Simulation summary

At the Meep, on r2SCAN+U with the gap of HSE06 level, GeO15Ti4V2 [C2/c] shows a wire-grid extinction ratio (ER) at λ = 248 nm of 45.6 dB and a TM transmittance of the wire-grid polarizer at 248 nm of 39 %.